Within HISS, HgFr2F2Cl2 (100) [I4/mmm, No. 139] (slab thickness = 12.4 Å) is found to have a computed E_g^dir of 4.562 eV.
Within HISS, a two-dimensional (2D) nanosheet of In2S3 [Pbam, No. 55] (2-layer slab) is found to have a computed E_g^dir of 2.888 eV and a directionally averaged hole effective mass (harmonic mean) of 0.534 m0. Experimentally, bulk In2S3 (β, tetragonal, spinel type, I41/amd) has a smallest direct gap of 2.03 eV.
Within rev-vdW-DF2, a sheet of ZrSe2Cl2 [C2/m] (1 layer) is found to have a computed E_g^dir of 1.555 eV.
Within r2SCAN+rVV10, Ag2TeI4 (100) [I4/m, No. 87] (slab thickness = 12.0 Å) is found to have a computed E_g^dir of 1.227 eV.